Computed values

We ran PET-OMAD-S (machine-learned potential) on orthorhombic InGa$_{2}$N$_{2}$As (space group Imm2) (remark: without LO-TO splitting) and found that its highest optical phonon frequency at Γ is 589 1/cm.
We ran PBEsol on rhombohedral MgCN$_{2}$ (space group R$\bar{3}$m) and found that its total (electronic + ionic) dielectric constant is 8.5.
We ran SOGGA on V2CN (space group Amm2) (on the lattice of Ta2CN) and found that its DOS near E$_{F}$ (about ±0.4 eV) is 0.586 states/eV per atom.
When orthorhombic CaPdZn (space group Imma) is calculated with r2SCAN+rVV10+SOC, the E$_{form}$ is -0.59 eV atom⁻¹.
We ran PBEsol on tetragonal Lu$_{3}$Ni$_{2}$Au (space group P4/mmm) and found that its DOS near E$_{F}$ (about ±0.2 eV) is 0.643 states/eV per atom, its shear modulus (VRH average) is 42.94 GPa, its polycrystalline Young's modulus (Hill) is 113.5 GPa, its C$_{11}$ is 151.8 GPa, its C$_{12}$ is 81.35 GPa and its C$_{13}$ is 79.18 GPa.
When MgTiZn (space group P4/nmm) is calculated with r²SCAN, the ρ$_{0λ}$ along c is 23.38 10⁻¹⁶ Ω m².
We ran PBEsol on cubic KSrMg$_{4}$ (space group F$\bar{4}$3m) (remark: doubtful) and found that its DOS near E$_{F}$ (about ±0.2 eV) is 0.747 states/eV per atom.
When HfMn2Cu2Zn (space group Imm2) is calculated with PBEsol, the E$_{form}$ is -0.01 eV atom⁻¹.
We ran PET-OMAD-S (machine-learned potential) on orthorhombic Ir$_{2}$CuMg (space group Cmm2) and found that its maximum zone-centre vibrational frequency of the computational cell is 341.7 1/cm.
When monoclinic Y$_{2}$Sc$_{3}$N$_{5}$ (space group C2/m) is calculated with mBEEF, the calculated E$_{g}$^dir is 1.259 eV.
We ran SCAN+rVV10 on tetragonal TiIrRhIn (space group I$\bar{4}$m2) ((001) plane strained biaxially by +0.5%) and found that its calculated E$_{gap}$ is 0.00 eV.
When orthorhombic K$_{2}$Li$_{2}$SnTe$_{4}$ (space group C222) is calculated with rev-vdW-DF2, the atomic volume is 34.6 Å^3/atom.